[r²SCAN+U] Mg2VF6 (space group P4_2/mnm, #136): nearest neighbours (Mg–F) = 1.99 Å, nearest neighbours (V–F) = 2.07 Å
[r2SCAN] Sr3Gd4O9 (space group R3), at 300 K: frequency below which heat is carried in 100 nm grains (50%) = 50 cm-1, frequency below which heat is carried in 100 nm grains (90%) = 172 cm-1
[r²SCAN+rVV10 and r²SCAN] hexagonal barium bromide (space group P-62m, #189) (remark: signs depend on the cell's orientation): piezoelectric strain coefficient (d11) = -15.9 pC/N
[r2SCAN] TiRuP (space group P-62m, #189): highest mode slope = 4.1 cm-1/GPa, highest mode Gruneisen parameter = 2.34, least Gruneisen parameter of modes from 50 cm-1 = 1.35, bulk modulus = 234 GPa